Computed values

amorphous InGaZnO4 of low density (4.75 g/cm³), O atom (bonded to 1 Ga and 2 Zn; 3.82 Å from the defect) at interstitial H (charge -1; as a hydroxyl; nearest metals Ga at 2.3 Å, Zn at 2.4 Å, In at 2.6 Å, Zn at 2.9 Å and In at 3.0 Å)
functional: r2SCAN meta-GGA
remark: not checked against measurements; a learned potential made the glass; metals trap two of the electrons, and in HSE06 such forms are almost never as stable as charge +1; without the cell's charged background, about 0.2 eV higher per unit of positive charge; with the core hole its sign may differ
initial-state O 1s binding-energy shift (relative to its element's mean in the defect-free film): -0.27 eV
initial-state O 1s binding-energy shift (relative to the same atom without the defect): 0.05 eV

amorphous oxide with a metal composition of In:Ga:Zn = 2:2:1, O atom (bonded to 1 In, 1 Ga and 2 Zn; 3.38 Å from the defect) at interstitial H (charge +1; as a hydroxyl; nearest metals Ga at 2.4 Å, Zn at 2.5 Å, Ga at 2.5 Å, Ga at 2.8 Å and In at 2.9 Å)
functional: r2SCAN meta-GGA
remark: not checked against measurements; a learned potential made the glass; includes a lasting rearrangement of the glass; without the cell's charged background, about 0.2 eV higher per unit of positive charge; with the core hole its sign may differ
initial-state O 1s binding-energy shift (relative to its element's mean in the defect-free film): 0.04 eV
initial-state O 1s binding-energy shift (relative to the same atom without the defect): -0.47 eV